Calculated properties

- EuNiP (P-6m2), (10-11) surface: RPBE carbon adsorption energy calculated with the RPBE functional 2.66 eV, oxygen adsorption energy calculated with the RPBE functional -1.18 eV, RPBE adsorption energy of C relative to that of O 3.84 eV
- trigonal Al₂Ni₂Si(112̄0) slab (P3m1): RPBE carbon adsorption energy calculated with the RPBE functional 3.05 eV, oxygen adsorption energy calculated with the RPBE functional -0.87 eV, RPBE adsorption energy of C relative to that of O 3.92 eV